Simulation summary

1. monoclinic HfO2 (P21/c), Ta on Hf's site, charge -1, spin 1, about C1 symmetry, nucleus: Hf with 7 O at 2.06 to 2.25 Å, 3.39 Å from the atom with the most spin: r2SCAN on HSE06 geometries net spin within the atom's Voronoi cell 0.019 electrons
2. bare TiN(100) surface, reaction [C6H6N]* + MoO2Br2 → Br* + [C6H6N]MoO2Br at a full inhibitor layer of aniline (bound by aniline → C6H6N* + ½ H2; 4.5 per nm²), 1.78 nm² cell, gas at 10 Pa: transition-state theory on r2SCAN+rVV10 (remark: not checked against measurements; from a constrained structure, not a true saddle; in the adsorbed product the ligand only bridges to the surface; its electronic state is in doubt; other bonds change too; the top may be a constrained point on the way into the layer; with estimated vibrations) log10 of the net rate per site in s⁻¹ at 250 °C, ignoring competing reactions -17.2, log10 of the net rate per site in s⁻¹ at 400 °C, ignoring competing reactions -13.8, log10 of the net rate per site in s⁻¹ at 550 °C, ignoring competing reactions -11.6
3. pseudomorphic Al0.25Ga0.75N/GaN(0001) heterostructure, interface 1, the Ga face, (0001), of GaN against Al0.25Ga0.75N: HSE (remark: the alloy is an ordered stand-in; not checked against measurements) conduction band offset (CBM of Al0.25Ga0.75N less that of GaN) 0.29 eV
4. W substituting for one Ti atom at a depth of 1.0 Å in Si-terminated C54 TiSi2(111), axes a < b < c: BEEF-vdW on rescaled rev-vdW-DF2 geometries (remark: the same calculation in rev-vdW-DF2 missed its lab check on pure metals; the clean surface is partly reconstructed) substitutional energy of W at the Ti site (μ_W and μ_Ti from the pure solids) 0.77 eV, E_seg (vs. equivalent site 4.7 Å deep, negative when this site is preferred) 0.04 eV
5. amorphous Si3N4 with 4.3 NH2 and 4.3 NH per nm², reaction N-H* + HfCp(NMe2)3 → N-Hf(C5H5)(NMe2)2* + HNMe2 (HfCp(NMe2)3 = (cyclopentadienyl)tris(dimethylamido)hafnium) at a full inhibitor layer of butylamine (bound by BuNH2 → C4H11N*; 1.7 per nm²), 1.16 nm² cell: optB88-vdW//r2SCAN+rVV10 (remark: not checked against measurements; a spectator ligand has slipped on or left its metal; its edge-sharing tetrahedra may be unusually reactive; one patch of a glass that a learned potential made; the slab has a lower form) reaction energy before product desorption, relative to the separated reactants -0.83 eV
6. gas-phase ion-pair formation e⁻ + Ta(NEt)H3 → TaH3⁻ + NEt⁺ (rearranged) + e⁻: CCSD(T)//ωB97X-D3(BJ) (remark: not checked against measurements) 0 K thermochemical limit for the reaction 12.83 eV
7. α-quartz SiO2(0001) surface with 9.7 geminal OH groups per nm², etch step (*O)SiF3 + COF2(g) → *OCOF + SiF4(g) (COF2 breaking the last Si-O back bond; once the site has reacted with 1 HF), 1.44 nm² cell: r2SCAN+rVV10 (remark: not checked against measurements) E_ads of the reactant (negative if bound) -0.31 eV, reaction energy from separated reactants to separated products -0.30 eV, reaction energy ΔEr (free reactants to adsorbed products, desorption excluded) -0.24 eV
8. gaseous InCpCl2, name: dichloro(cyclopentadienyl)indium: ωB97M-V without VV10//ωB97X-D3(BJ) (remark: not checked against measurements) orientationally averaged static electronic polarizability 17.8 Å³
9. reaction Cu(acac)2* → Cu(CH3C(O)CHC(CH2)O)(acac)* + H* on Al-terminated θ-CuAl2(001) precovered with 3.8 CH3 per nm², 1.83 nm² cell, acac: acetylacetonate: harmonic transition-state theory on r2SCAN+rVV10//rev-vdW-DF2 (remark: the same calculation in rev-vdW-DF2 missed its lab check on clean surfaces' barriers; the surface itself rearranges; it may split as it lands; the search may have missed a lower arrangement of the layer; may be too fast, as any rise to the separated fragments isn't counted) log10 of the forward rate coefficient in s⁻¹ at 200 °C 3.3, log10 of the forward rate coefficient in s⁻¹ at 300 °C 4.8, log10 of the forward rate coefficient in s⁻¹ at 400 °C 6.0
10. bixbyite indium sesquioxide (Ia-3, No. 206), hydrogen–carbon complex (H_i–C_O), in its lowest form at each charge: HSE (remark: not checked against measurements) minimum principal component of the elastic dipole tensor, charge state +1, Fermi level at the valence band maximum (positive for expansion) 3.0 eV, intermediate principal value of the elastic dipole tensor (positive = expansive) for charge state +1, Fermi level at the VBM 6.0 eV, P_max(q = +1, EF = E_VBM), largest eigenvalue of the elastic dipole tensor (positive = expansion) 20.3 eV
11. splitting of chemisorbed CH3N(CH2)CH3 into adsorbed CH3N(CH)CH3 and a hydrogen adatom on Al-terminated Al3Ti(110): harmonic transition-state theory on r2SCAN+rVV10//rev-vdW-DF2 (remark: the same calculation in rev-vdW-DF2 missed its lab check on barriers) log10 of the forward rate coefficient in s⁻¹ at 200 °C 4.0, log10 of the forward rate coefficient in s⁻¹ at 300 °C 5.6, log10 of the forward rate coefficient in s⁻¹ at 400 °C 6.7, log10 kb (s⁻¹ per site, unit coverages) at 300 °C 9.9
12. reaction Ir(cod)(Cp)* + H* → Ir(cod)* + CpH* on Ir(111), cod: 1,5-cyclooctadiene: optB88-vdW//rev-vdW-DF2 (remark: the same calculation in rev-vdW-DF2 missed its lab check; the path may rise further; only an estimate, as no saddle converged) activation barrier from reactants adsorbed at infinite separation 1.26 eV